{"formula": "UMoB4", "sg": "P6/mmm", "xc": "DFT (PBE)", "volume per atom [A^3/atom]": 10}
{"formula": "InGa2BO6", "sg": "Pnma, No. 62", "xc": "DFT (r2SCAN)", "net magnetic moment μ [μB per atom]": 0.0}